DFT results

Task: estimate the PBEsol result for Rb2CdCl2Br2 [I4/mmm].
Answer: elastic stiffness coefficient c33 34.34 GPa, elastic stiffness coefficient c44 4.20 GPa, Poisson's ratio (Voigt–Reuss–Hill average) 0.326, speed of sound (longitudinal, polycrystalline) 2.827 km s⁻¹, transverse sound velocity vt of the polycrystalline aggregate 1.436 km s⁻¹ and Debye temperature from elastic wave velocities 150.2 K

Task: estimate the PBEsol result for TaNbN [P-3m1].
Answer: elastic stiffness coefficient c33 447.9 GPa, elastic stiffness coefficient c44 115.0 GPa, Drude plasma energy ħω_p averaged over directions 5.856 eV, intraband plasma energy for polarisation parallel to the basal plane 5.705 eV, c-axis Drude plasma frequency 6.147 eV and ρ × λ (directional average) 10.71 10⁻¹⁶ Ω m²

Task: estimate the HSE06 result for Ir3PtRh4 [R-3m].
Answer: elastic stiffness coefficient c33 617.4 GPa, elastic stiffness coefficient c44 167.1 GPa, highest Gamma-point phonon wavenumber of the calculated cell 245.1 cm-1, mixing energy relative to IrRh and PtRh in the R-3m structure 24.09 meV atom⁻¹, Poisson's ratio (Voigt–Reuss–Hill average) 0.265 and speed of sound (longitudinal, polycrystalline) 5.718 km s⁻¹

Task: estimate the HSE06 result for TaTi2InB [P4/mmm].
Answer: elastic stiffness coefficient c33 369.8 GPa, elastic stiffness coefficient c44 73.24 GPa, Poisson's ratio (Voigt–Reuss–Hill average) 0.244, speed of sound (longitudinal, polycrystalline) 5.907 km s⁻¹, transverse sound velocity vt of the polycrystalline aggregate 3.435 km s⁻¹ and Debye temperature from elastic wave velocities 449.0 K

Task: estimate the PBEsol result for CoPtSi4 [P4/mmm].
Answer: elastic stiffness coefficient c33 249.9 GPa, elastic stiffness coefficient c44 64.39 GPa, Drude plasma energy ħω_p averaged over directions 5.031 eV, intraband plasma energy for polarisation parallel to the basal plane 5.261 eV, c-axis Drude plasma frequency 4.537 eV and ρ × λ (directional average) 16.41 10⁻¹⁶ Ω m²

Q: What does HSE12 give for YScB4 [P6/mmm]?
A: The elastic stiffness coefficient c33 is 397.9 GPa, the elastic stiffness coefficient c44 is 187.2 GPa, the Poisson's ratio (Voigt–Reuss–Hill average) is 0.116, the speed of sound (longitudinal, polycrystalline) is 9.952 km s⁻¹, the transverse sound velocity vt of the polycrystalline aggregate is 6.560 km s⁻¹ and the Debye temperature from elastic wave velocities is 963.3 K.

Task: estimate the LDA result for ZrTeHI [R3m].
Answer: elastic stiffness coefficient c33 41.94 GPa, elastic stiffness coefficient c44 11.33 GPa and Poisson's ratio (Voigt–Reuss–Hill average) 0.235

Task: estimate the HSE06+D3(BJ) result for TiNbSe4 [P-3m1].
Answer: elastic stiffness coefficient c33 76.45 GPa, elastic stiffness coefficient c44 31.22 GPa and Poisson's ratio (Voigt–Reuss–Hill average) 0.193

Q: What does PBEsol give for Sc3MoSn2N2 [P3m1]?
A: The elastic stiffness coefficient c33 is 250.4 GPa, the elastic stiffness coefficient c44 is 83.26 GPa, the Poisson's ratio (Voigt–Reuss–Hill average) is 0.245, the speed of sound (longitudinal, polycrystalline) is 6.070 km s⁻¹, the transverse sound velocity vt of the polycrystalline aggregate is 3.529 km s⁻¹ and the Debye temperature from elastic wave velocities is 464.5 K.

Q: What does HSE06 give for Nb2AuC [P63/mmc]?
A: The elastic stiffness coefficient c33 is 324.0 GPa, the elastic stiffness coefficient c44 is 70.34 GPa, the Poisson's ratio (Voigt–Reuss–Hill average) is 0.326, the speed of sound (longitudinal, polycrystalline) is 5.373 km s⁻¹, the transverse sound velocity vt of the polycrystalline aggregate is 2.733 km s⁻¹ and the Debye temperature from elastic wave velocities is 371.4 K.

Task: estimate the PBEsol result for ZrTiNbAu [P4mm].
Answer: elastic stiffness coefficient c33 187.7 GPa, elastic stiffness coefficient c44 63.07 GPa, Poisson's ratio (Voigt–Reuss–Hill average) 0.364, speed of sound (longitudinal, polycrystalline) 4.536 km s⁻¹, transverse sound velocity vt of the polycrystalline aggregate 2.096 km s⁻¹ and Debye temperature from elastic wave velocities 268.4 K

Task: estimate the PBEsol result for PtPd2Cd [P4/mmm].
Answer: elastic stiffness coefficient c33 218.0 GPa, elastic stiffness coefficient c44 79.01 GPa, Poisson's ratio (Voigt–Reuss–Hill average) 0.384, speed of sound (longitudinal, polycrystalline) 4.240 km s⁻¹, transverse sound velocity vt of the polycrystalline aggregate 1.839 km s⁻¹ and Debye temperature from elastic wave velocities 247.6 K